crystal; space group; system; method; surface energy [J m-2]
marcasite-type RuP2(100) surface; Pnnm, orthorhombic; 10.2 Å thin film; CHGNet 0.3.0 (machine-learned potential); 1.09
Ti3CN2(010) surface; Immm, orthorhombic; 4.2 Å thin film; DFT-PBEsol; 1.74